Crystal  Space group  Method  Result
LuAgZn2  Fm-3m  DFT (PBEsol)  Poisson's ratio from the Hill-averaged bulk and shear moduli 0.348; polycrystalline longitudinal sound velocity 3.657 km/s; vt (polycrystal) 1.767 km/s; θD from elastic constants 230.0 K
Li2Ga2STe3  C2  r²SCAN+D3(BJ)-ATM  harmonic average of the effective mass of holes over crystal directions 0.428 mₑ